Calculated properties

Calculations on Lu3ScO6 (lutetium scandium oxide) [R-3] with RS-DDH yield a theoretical band gap E_g of 6.49 eV.

Calculations on MgNi6Ga [P4/mmm] with PBEsol+DMFT yield a theoretical band gap E_g of 0.00 eV.

With HSE, we obtain for LiBaBiICl5 [P1] a theoretical band gap E_g of 4.33 eV.

Calculations on vacancy-ordered double perovskite Cs2SnBr6 [Fm-3m] with HSE yield a theoretical band gap E_g of 2.34 eV.

Calculations on ordered Hf0.5Zr0.25Ti0.25N [C2/m] (+3% biaxial strain in the (100) plane) with SCAN yield a theoretical band gap E_g of 0.00 eV.

Calculations on NaGaTe2 (sodium gallium telluride) [P-4m2] (+1% biaxial strain in the (001) plane) with HSE yield a theoretical band gap E_g of 1.12 eV.

With SOGGA, we obtain for LaMnRuP2 [F222] a theoretical band gap E_g of 0.00 eV.

With r²SCAN, we obtain for Hf2Pd2SiGe3 [Amm2] a theoretical band gap E_g of 0.00 eV.

With HSE, we obtain for MgCrF5 (magnesium chromium fluoride) [C2/c] (spins up-up-down-down) a theoretical band gap E_g of 5.15 eV.

Calculations on L12 PtNi3 [Pm-3m] (-1% biaxial strain in the (111) plane) with WC yield a theoretical band gap E_g of 0.00 eV.

Calculations on Sr3NiSb2O9 [P-3m1] with HSE yield a theoretical band gap E_g of 2.36 eV.

With DD-r²SCANH, we obtain for Pb2AlTaO6 (lead aluminum tantalum oxide) [Fm-3m] a theoretical band gap E_g of 4.17 eV.

With HSE, we obtain for Mg2SiS4 [P-3m1] (+2% uniaxial strain along [11-20], other dimensions held) a theoretical band gap E_g of 3.28 eV.

Calculations on SbSeBr [P3m1] (P3m1 order with 38% unlike pairs) with DD-r²SCANH yield a theoretical band gap E_g of 1.33 eV. When SbSeBr (Pnma) is measured, the band gap is 1.92 eV (single crystal, photoconductivity spectrum).

With r²SCAN, we obtain for Tl2NaSmCl6 (thallium sodium samarium chloride) [Fm-3m] a theoretical band gap E_g of 0.00 eV.

Calculations on trigonal Se [P3121] (+3% shear strain between [11-20] and [0001]) with HSE06+D3 yield a theoretical band gap E_g of 2.03 eV. As measured, unstrained Se (grey (trigonal), P3121) has a band gap of 1.8 eV.

Calculations on V4CrTe4 (vanadium chromium telluride) [I4/m] with PBEsol+DMFT yield a theoretical band gap E_g of 0.00 eV.

With HSE06+D3, we obtain for Mg2Al2Se5 (magnesium aluminum selenide) [P-3m1] (+1.5% shear strain between [1-100] and [0001]) a theoretical band gap E_g of 2.20 eV.

With evGW0@r²SCAN, we obtain for SrTi3O7 (strontium titanium oxide) [P21/m] (-1% uniaxial strain along [100]) a theoretical band gap E_g of 4.81 eV.

With r²SCAN, we obtain for CoPt7 [Fm-3m] (spins alternating (001) planes) a theoretical band gap E_g of 0.00 eV.

Calculations on Hg2GePbP4 [I-4] with AK13 yield a theoretical band gap E_g of 0.00 eV.

Calculations on MgSnP2O8 [C2/m] with HSE yield a theoretical band gap E_g of 4.93 eV.

Calculations on Ba2AuN (barium gold nitride) [R-3m] with HSE yield a theoretical band gap E_g of 1.09 eV.

Calculations on the Mg-Au-Ga compound MgAu2Ga [P63/mmc] with HSE yield a theoretical band gap E_g of 0.00 eV.

With GW (G0W0@r²SCAN), we obtain for Ga3Al3Sb2PAs3 [Cm] (+3% uniaxial strain along [100], other dimensions held) a theoretical band gap E_g of 1.55 eV.

Calculations on BiZnSbO [P4/nmm] (on the lattice of YZnSbO) with HSE yield a theoretical band gap E_g of 0.00 eV.

With rev-vdW-DF2, we obtain for ordered In0.875Ga0.125Se0.5S0.5 [P3m1] (-3% biaxial strain in the (0001) plane) a theoretical band gap E_g of 0.88 eV.

With r²SCAN, we obtain for Ni3AgSb2Bi [Cm] (-0.75% uniaxial strain along [001]) a theoretical band gap E_g of 0.00 eV.

Calculations on the Cr-Ni-Zn compound Cr2NiZn [P4/mmm] with HSE yield a theoretical band gap E_g of 0.00 eV.

Calculations on the Pt-Ni-Al-Ru compound Pt4NiAl2Ru3 [Amm2] with HSE yield a theoretical band gap E_g of 0.00 eV.

With DFT-LDA, we obtain for NaAlSTe [I212121] a theoretical band gap E_g of 2.47 eV.

With AM05, we obtain for the Ti-Ni-Ga compound TiNi4Ga3 [I4/mmm] a theoretical band gap E_g of 0.00 eV.